{"compound": "RuCrCN", "space_group": "R3m, rhombohedral", "method": "SevenNet-0 (machine-learned potential)", "remark": "doubtful: it relaxed to a cell whose proportions differ from the given one's by over 8%", "c11 [GPa]": 308.1, "c12 [GPa]": 177.2, "c13 [GPa]": 7.99, "c33 [GPa]": 87.95, "c44 [GPa]": -46.47}
{"compound": "MoNi intermetallic", "space_group": "P4/mmm, tetragonal", "method": "MACE-MPA-0 (machine-learned potential)", "c11 [GPa]": 342.5, "c12 [GPa]": 185.0, "c13 [GPa]": 194.3, "c33 [GPa]": 325.1, "c44 [GPa]": 83.75}